First-principles data

Compound  Symmetry  Case  Method  Remark  Result
amorphous oxide of In and Ga in the atomic ratio 1:5  -  O atom (bonded to 3 Ga; 2.51 Å from the defect) at an O vacancy (charge +2; the missing O was bonded to 3 Ga; nearest metals Ga at 2.1 Å, Ga at 2.6 Å, Ga at 2.7 Å, Ga at 3.1 Å and Ga at 3.4 Å)  LAK on r2SCAN geometries  such values missed their lab check; a learned potential made the glass; includes a lasting rearrangement of the glass  oxygen-17 quadrupolar coupling C_Q 6.49 MHz
hydroxylated anatase TiO₂(001), with 4.7 terminal OH per nm²  -  etch step HBr(g) → Br (on 1 Ti) + H (on 1 O) (HBr splitting its H-Br bond, starting over Ti and O), 1.28 nm² cell  RPBE//r2SCAN+rVV10  not checked against measurements  energy barrier from the adsorbed state 0.29 eV; energy of the transition state relative to the isolated reactants 0.39 eV; energy barrier for the back reaction 0.21 eV; maximum energy climb along the reaction path, from any state to a later one 0.39 eV
gas-phase reaction BH3 → BH2 + H  -  -  a collision-limit estimate on ωB97M(2)//PBE0-D3(BJ) with Lindemann falloff  not checked against measurements  log10 of the upper-bound rate coefficient in s⁻¹ (300 °C, 100 Pa N₂ buffer gas) -28.5
a free-standing (101) film of 5 cation layers cut from tetragonal (P42/nmc) HfO2  -  indexed on a 3.6 × 3.6 × 5.2 Å cell, with 1 × (3 O replaced by 2 N) on each face per 45 Å² cell  r2SCAN+rVV10  not checked against measurements; it may have no barrier to the lower form; only metastable  surface stress along the 7.13 Å cell edge (tensile positive) 7.43 N/m; transverse surface stress (90° to the 7.13 Å cell axis, tensile > 0) 2.13 N/m; magnitude of the surface shear stress along the 7.13 Å cell edge 0.53 N/m
β-Si₃N₄(0001) surface with 6.0 NH₂/nm² and 6.0 NH/nm²  -  reaction N-H* + SiH2(NEt2)2 → N-SiH2(NEt2)* + HNEt2 (first ligand exchange), 1.50 nm² cell  HSE06-D3(BJ)//r2SCAN+rVV10  not checked against measurements  E_ads of the unreacted molecule (negative = bound) -0.72 eV; energy of the separated products relative to the separated reactants -0.58 eV; ΔE_rxn from the separated reactants to the separated products, at the most favourable site found -0.62 eV; product-complex energy relative to the separated reactants (products adsorbed, not yet desorbed) -0.95 eV; energy cost of desorbing the gaseous product from the surface 0.36 eV
cubic copper  #225  Ta_Cu–Cl_Cu defect pair, 108-site supercell  PBEsol on rescaled r2SCAN geometries  not checked against measurements; the interaction reaches far, so further shells and periodic images may matter; only an order of magnitude, with no vibrational entropy  log10 of the equilibrium association constant K = [XY]/([X][Y]) in dilute solution at 100 °C (pair and free-solute concentrations per host atom) 2.9; log10 of the equilibrium association constant K = [XY]/([X][Y]) in dilute solution at 400 °C (pair and free-solute concentrations per host atom) 2.3
CHNH₂ on the Ni/Si-terminated (111) surface of NiSi  -  -  optB88-vdW//rev-vdW-DF2  the same calculation in rev-vdW-DF2 missed its lab check  E_form (ref. CH₄(g), NH₃(g), H₂(g)) 0.44 eV
cubic germanium  #227  indium replacing germanium at the intrinsic stacking fault on the (111) plane, charge -1, relative to its site in the bulk  PBEsol on rescaled r2SCAN geometries (VASP)  not checked against measurements  segregation energy in a hexagonally stacked layer 0.4 Å from the fault centre -0.023 eV; segregation energy in a hexagonally stacked layer 2.9 Å from the fault centre -0.020 eV